Simulation summary

Ir2ZnAl in Fm-3m, (110) slab, 12.7 Å film; optB88-vdW (remark: doubtful); density of states within about 0.2 eV of the Fermi level: 0.512 states/eV per atom
ZrPd14Bi in P4/mmm, neutral palladium vacancy (site 4 of 5), 32-atom cell, from the pure elements; r2SCAN+D3(BJ)+SOC (remark: doubtful: it includes the strain energy of another functional's geometry); formation energy: 1.1 eV
LuAgTe2 in P-42_1m, (100) slab, 6.9 Å film; r2SCAN+SOC; electron affinity: 3.9 eV
Y4AsSe3 in I4/mmm; TM; density of states within about 0.4 eV of the Fermi level: 0.421 states/eV per atom
Cs4PtO4 in C2/m; MACE-MPA-0 (machine-learned potential); formation energy: -1.2 eV per atom
β-Mn-type Mo3Al2C, substitutional zirconium on the molybdenum site, 1 in 12; DFT (LDA) (remark: doubtful: it includes the strain energy of another functional's geometry); substitution energy: -0.9 eV
eulytite-type bismuth germanate; DFT-HSE06; lattice constant a: 10.60 Å; vs experiment: a = 10.513 Å (X-ray diffraction)
B1 plutonium monoantimonide, (001) slab, 12.3 Å film; DFT-PBEsol; mean distance to the nearest neighbour: 3.047 Å; distance between the film's outermost nuclei: 9.518 Å; shortest distance between two atoms: 3.022 Å
CuAg3Al4O8 in R-3m; DFT-HSE06; energy of mixing from CuAlO2 and AgAlO2 in the R-3m structure: 10.86 meV/atom
Sn5Ge2Si5 in P3m1, substitutional aluminum on the silicon site (site 5 of 5), 1 in 15; SCAN+rVV10 (remark: doubtful: it includes the strain energy of another functional's geometry); substitution energy: -0.5 eV
Cd2HgS2Se in Cmc2_1; r2SCAN+SOC; electron effective mass: 0.09 electron masses
ordered ZnS0.125Se0.875 in P3m1, neutral zinc vacancy (site 3 of 8), 48-atom cell; r2SCAN+D3(BJ)-ATM (remark: doubtful: the moment doesn't fit the electron count, so bands are partly filled on this k-mesh); net spin moment of the cell: 0.687 μB; largest spin moment on one atom: 0.092 μB